Computed values

[r2SCAN on r2SCAN+rVV10 geometries] α-cristobalite SiO2(101) surface with 4.9 single silanol groups per nm², C atom (in C3H10N, which has no bond to the surface; bonded to 2 H, N and C) of reacted HNEtMe (turned into C3H10N (with H from the slab, with no bond to the surface)), 0.61 nm⁻² coverage (remark: other products may be lower): Bader charge of C (ground state) = 0.30 e, Bader charge of C (with the core hole, counting its charge) = -0.77 e, adsorbate's gain of Bader electrons with the core hole (which overstates the charge transfer) = 0.08